{"compound": "Rb2Al2V2O9", "space_group": "#2", "method": "r²SCAN", "Eg (r2SCAN, no SOC) [eV]": 3.85}
{"compound": "MgGa2Cl8", "space_group": "C2/c", "method": "r²SCAN", "Eg (r2SCAN, no SOC) [eV]": 4.72}
{"compound": "Ra3SrSn2O6", "space_group": "P-3m1", "method": "r²SCAN", "Eg (r2SCAN, no SOC) [eV]": 2.24}
{"compound": "Ca10Al6Si13N30", "space_group": "#1", "method": "r²SCAN", "Eg (r2SCAN, no SOC) [eV]": 2.18}
{"compound": "barium hydroxystannate", "space_group": "#14", "method": "r²SCAN", "Eg (r2SCAN, no SOC) [eV]": 4.51}
{"compound": "PbSnTe2", "space_group": "P4/mmm", "method": "r²SCAN", "Eg (r2SCAN, no SOC) [eV]": 0.16}
{"compound": "lanthanum ditelluride", "space_group": "#71", "method": "r²SCAN", "Eg (r2SCAN, no SOC) [eV]": 0.16}
{"compound": "BaCaTe2", "space_group": "#194", "method": "r²SCAN", "Eg (r2SCAN, no SOC) [eV]": 1.67}
{"compound": "CaMoN2", "space_group": "#194", "method": "r²SCAN", "Eg (r2SCAN, no SOC) [eV]": 0.15}
{"compound": "Ba2AgAlS4", "space_group": "P21/c", "method": "r²SCAN", "Eg (r2SCAN, no SOC) [eV]": 2.45}
{"compound": "Zr3TiS8", "space_group": "#166", "method": "r²SCAN", "Eg (r2SCAN, no SOC) [eV]": 0.78}
{"compound": "K2Sr(SeO4)2", "space_group": "R-3m", "method": "r²SCAN", "Eg (r2SCAN, no SOC) [eV]": 4.76}
{"compound": "K2Cu2TiTe4", "space_group": "#21", "method": "r²SCAN", "Eg (r2SCAN, no SOC) [eV]": 0.96}
{"compound": "AcBi2O4At", "space_group": "P4/mmm", "method": "r²SCAN", "Eg (r2SCAN, no SOC) [eV]": 0.77}
{"compound": "C14H12BBrN2O2", "space_group": "#12", "method": "r²SCAN", "Eg (r2SCAN, no SOC) [eV]": 2.88}
{"compound": "indium(III) selenide", "space_group": "#141", "method": "r²SCAN", "Eg (r2SCAN, no SOC) [eV]": 0.72, "measured": "In2Se3 (α): band gap = 1.2 eV"}